With DFT (PBEsol), we obtain for Co<sub>3</sub>Pt (#187) a mean density of states in a window of roughly ±0.2 eV centred on E<sub>F</sub> of 0.924 states/eV per atom, a mean Fermi speed of 3.342 10⁵ m/s, a spin polarisation in the vicinity of the Fermi level of -63.15 %, a maximum site-projected spin moment of 1.726 μB and an orbital magnetic moment of the most magnetic element of 0.085 μB. Calculations on Hf<sub>4</sub>SnBN<sub>4</sub> (#87) with SCAN+rVV10 yield a mean density of states in a window of roughly ±0.2 eV centred on E<sub>F</sub> of 0.253 states/eV per atom.